First-principles data

According to harmonic transition-state theory on RPBE//rev-vdW-DF2, the reaction Ru(acac)* → Ru(CH3C(O)CHC(CH2)O)* + H* on Ru(0001) (acac: acetylacetonate) has a log10(kf/s⁻¹) at 200 °C of 1.9, a log10(kf/s⁻¹) at 300 °C of 3.6, a log10(kf/s⁻¹) at 400 °C of 4.8 and a log10 of the reverse rate constant in s⁻¹ at 300 °C, per site at unit coverages of 4.5.

According to harmonic transition-state theory on RPBE//rev-vdW-DF2, loss of a C atom from CH2C* to the Mo(321) surface, leaving CH2* + C* has a log10(kf/s⁻¹) at 200 °C of 3.2, a log10(kf/s⁻¹) at 300 °C of 5.0, a log10(kf/s⁻¹) at 400 °C of 6.3 and a log10 of the reverse rate constant in s⁻¹ at 300 °C, per site at unit coverages of 5.1.